DFT results

crystal  system  functional  remark  result
aqueous cleavage of the B-O bond of B(OH)2-OPO(OH)2 (a cluster model of borophosphosilicate glass) by HF  1 M etchant, 3 more waters treated explicitly, associative channel  PBE0-D3(BJ)/SMD//B3LYP-D4  this method missed its lab check; the change with temperature is unreliable  log10 of the Eyring rate per bond in s⁻¹ (80 °C, 1 mol/L of etchant) 7.7
gas-phase reaction GaMe2Cl → GaMeCl + Me  -  a collision-limit estimate on ωB97M(2)//PBE0-D3(BJ)  not checked against measurements  log10 of an upper bound on the high-pressure rate constant in s⁻¹ (200 °C) -16.9; log10 of an upper bound on the high-pressure rate constant in s⁻¹ (300 °C) -10.7; log10 of an upper bound on the high-pressure rate constant in s⁻¹ (400 °C) -6.4